Relaxed structures from a DFT study of these cases:
- tricarbonyl(trimethylenemethane)ruthenium adsorbed on a full inhibitor layer of butylphosphonic acid (bound by BuPO3H2 + OH* → PC4H10O3* + H2O; 3.4 per nm²) on amorphous MoO3 with 4.1 OH per nm² (a model of molybdenum's native oxide)
- the reaction [C4H10O3P]* + Ru(tmm)(CO)3 → [C4H10O3P]Ru(tmm)(CO)2* + CO (Ru(tmm)(CO)3 = tricarbonyl(trimethylenemethane)ruthenium) at a full inhibitor layer of butylphosphonic acid (bound by BuPO3H2 + OH* → PC4H10O3* + H2O; 3.4 per nm²) on amorphous MoO3 with 4.1 OH per nm² (a model of molybdenum's native oxide)
- the reaction Ru(tmm)(CO)3 → Ru(tmm)(CO)2* + CO (Ru(tmm)(CO)3 = tricarbonyl(trimethylenemethane)ruthenium) at a full inhibitor layer of butylphosphonic acid (bound by BuPO3H2 + OH* → PC4H10O3* + H2O; 3.4 per nm²) on amorphous MoO3 with 4.1 OH per nm² (a model of molybdenum's native oxide)
- tricarbonyl(trimethylenemethane)ruthenium adsorbed on a full inhibitor layer of butylphosphonic acid (bound by BuPO3H2 + OH* → PC4H10O3* + H2O; 3.4 per nm²), less one molecule per cell, on amorphous MoO3 with 4.1 OH per nm² (a model of molybdenum's native oxide)
- the reaction O-H* + Ru(tmm)(CO)3 → O-Ru(CO)3(tmm·H)* (Ru(tmm)(CO)3 = tricarbonyl(trimethylenemethane)ruthenium) at a full inhibitor layer of butylphosphonic acid (bound by BuPO3H2 + OH* → PC4H10O3* + H2O; 3.4 per nm²), less one molecule per cell, on amorphous MoO3 with 4.1 OH per nm² (a model of molybdenum's native oxide)
- the reaction [C4H10O3P]* + Ru(tmm)(CO)3 → [C4H10O3P]Ru(tmm)(CO)2* + CO (Ru(tmm)(CO)3 = tricarbonyl(trimethylenemethane)ruthenium) at a full inhibitor layer of butylphosphonic acid (bound by BuPO3H2 + OH* → PC4H10O3* + H2O; 3.4 per nm²), less one molecule per cell, on amorphous MoO3 with 4.1 OH per nm² (a model of molybdenum's native oxide)
- the reaction Ru(tmm)(CO)3 → Ru(tmm)(CO)2* + CO (Ru(tmm)(CO)3 = tricarbonyl(trimethylenemethane)ruthenium) at a full inhibitor layer of butylphosphonic acid (bound by BuPO3H2 + OH* → PC4H10O3* + H2O; 3.4 per nm²), less one molecule per cell, on amorphous MoO3 with 4.1 OH per nm² (a model of molybdenum's native oxide)

They can include metastable forms and reference structures, such as a clean host or a free molecule. Learned potentials proposed many of the starting structures, and made any amorphous part.

A slab (C22H48Mo24O85P4Ru), relaxed in r2SCAN+rVV10 with the first 43 atoms held:
184
Lattice="13 0 0 -6.5 11.2583 0 0 0 32.5" pbc="T T F"
O -2.151 4.494 6
O -0.95 9.185 7.229
O 8.567 1.091 7.396
Mo -2.117 4.834 7.626
O -1.539 6.527 7.747
O 6.435 5.624 7.984
O 9.152 5.327 8.115
O -0.499 4.087 8.322
O 10.257 3.019 8.43
O 5.813 8.746 8.506
O 2.169 2.164 8.592
O 3.189 4.625 8.637
Mo -1.074 8.255 8.609
O 0.763 7.199 8.722
Mo 8.963 1.84 8.828
O 2.924 8.847 8.979
O 7.749 3.328 9.081
Mo 7.602 5.463 9.164
O -2.623 8.65 9.317
O 4.824 2.537 9.488
Mo 2.947 3.269 9.6
O 0.022 9.267 9.84
O 9.829 0.616 9.915
O -0.38 1.605 9.937
O 7.693 7.056 9.885
Mo 1.635 8.255 9.87
Mo -0.291 3.282 9.985
O -5.095 9.765 10.029
O 7.378 1.193 10.089
Mo 6.277 8.704 10.109
O -2.503 11.09 10.23
Mo 6.331 2.698 10.397
O 1.331 3.843 10.587
O 6.424 4.612 10.554
O -1.199 6.78 10.633
O 5.244 7.024 10.683
O 5.21 9.742 10.908
Mo -3.538 9.984 10.949
O 9.081 5.018 10.977
O -1.529 3.874 11.064
O 2.178 7.141 11.236
O 3.85 4.557 11.278
O 2.118 9.838 11.312
O 3.034 2.039 11.443
Mo 9.048 0.25 11.637
O 9.084 2.432 11.7
Mo 4.897 5.762 11.879
O -2.689 8.595 12
O 5.99 2.475 12.065
Mo 9.654 4.034 12.3
Mo -1.505 7.217 12.264
O -4.09 10.876 12.357
O 7.095 8.307 12.471
O 10.327 0.182 12.707
O 0.199 7.743 12.719
O 7.56 0.564 12.848
O -2.132 5.716 12.9
Mo 2.749 1.661 13.122
O 0.86 1.92 13.086
O 6.127 5.131 13.063
O 1.503 5.239 13.103
O 3.838 6.578 13.104
Mo 1.873 6.861 13.144
O 4.637 0.714 13.463
O 11.144 3.094 13.456
O 8.614 4.367 13.647
Mo 6.273 1.241 13.933
O 3.318 3.045 13.891
Mo 7.022 8.443 14.2
Mo -0.443 2.448 14.315
O 2.553 8.475 14.305
O -1.79 7.738 14.451
O 6.373 2.919 14.648
O 5.85 9.695 14.719
H -2.089 10.25 14.787
O 2.446 0.629 14.885
O 6.609 6.837 14.891
O -4.42 8.862 14.874
Mo 6.359 4.839 14.962
O 1.086 6.797 15.048
O 0.337 3.609 15.246
O 6.585 0.275 15.302
O 12.136 1.054 15.331
P 1.814 8.056 15.601
O 4.857 4.933 15.672
O -2.265 10.01 15.709
H 0.651 9.997 15.68
Mo -2.475 7.955 16.025
O 3.526 10.597 16.029
O -2.181 4.047 16.087
O 0.869 9.153 16.142
O 7.497 4.785 16.325
O -3.553 6.469 16.268
Mo 5.186 10.594 16.429
Mo -3.968 10.984 16.423
H 3.859 7.641 16.697
O -5.675 10.87 16.819
Mo 9.451 4.619 16.885
H 8.856 0.142 17.014
H 2.24 3.799 17.002
C 2.81 7.52 16.983
O 8.715 2.736 17.101
H 2.63 6.444 17.059
O -1.236 7.629 17.105
H 5.909 2.548 17.335
O 5.415 9.144 17.318
O -3.627 9.119 17.445
O 3.202 0.787 17.541
H -0.198 3.014 17.577
O 8.203 0.366 17.716
O 11.475 0.555 17.934
P 8.019 1.854 18.147
C 2.378 3.913 18.08
H 6.687 8.264 18.108
H 3.149 4.67 18.243
H 2.756 9.284 18.227
C 6.257 2.128 18.285
H 0.673 5.213 18.321
C 2.53 8.22 18.315
H 5.814 1.131 18.356
H 2.77 2.97 18.461
O 9.857 4.832 18.512
H 5.779 4.91 18.494
O 7.47 7.806 18.507
C -0.009 3.211 18.635
H 1.463 8.153 18.551
C 1.068 4.289 18.76
P -4.325 8.76 18.837
H 1.213 1.398 18.851
H -0.947 3.589 19.053
H -2.888 6.895 19.237
H 4.404 7.597 19.162
C 0.37 1.9 19.335
H 7.316 4.541 19.262
P 12.012 0.748 19.391
C 6.23 4.458 19.386
H 4.737 2.924 19.548
C 5.825 2.992 19.475
C 3.348 7.617 19.45
O -4.703 10.026 19.524
O 8.581 2.066 19.562
H 3.047 6.574 19.597
H 9.538 1.742 19.774
H 1.243 4.5 19.823
C -3.164 7.803 19.776
H -2.267 8.431 19.837
H 6.952 10.377 19.8
O 5.959 10.651 19.972
O 10.854 1.295 20.211
H 0.654 2.074 20.38
H 6.23 2.558 20.393
H 6.068 6.289 20.546
C 5.816 5.231 20.63
H 3.523 9.428 20.622
C 3.184 8.397 20.746
H 4.738 5.157 20.797
H 8.509 6.736 21.102
H 2.138 8.424 21.063
C -3.696 7.486 21.178
H 9.569 3.809 21.342
H -0.949 3.916 21.434
H 6.316 4.833 21.517
H 3.767 7.955 21.556
H -4.147 8.384 21.613
H -2.17 6.057 21.684
C -2.595 6.977 22.099
H -1.782 7.711 22.124
C 9.586 3.355 22.328
Ru 10.878 1.514 22.406
C -0.991 3.464 22.42
C 9.503 0.286 22.837
C 12.313 0.363 22.842
H 8.629 3.246 22.824
H -0.069 3.449 22.987
C 10.765 3.449 23.119
O 2.157 10.855 23.198
O -6.308 10.976 23.206
H 9.078 6.005 23.508
C -3.104 6.727 23.511
H -3.473 7.652 23.96
H -2.316 6.33 24.153
C 10.774 2.586 24.276
H 9.847 2.444 24.818
H -1.326 2.537 24.876
